Simulation summary

compound, symmetry, functional, remark, result
CdSiGeO₅, #15, PBEsol, -, calculated E_gap 2.01 eV
SnCaBaF₈, #8, PBEsol+D3(BJ), doubtful: it includes the strain energy of another functional's geometry, energy relative to the composition-weighted average of Ca₂SnF₈ and Ba₂SnF₈ in their C2/m forms 15.24 meV/atom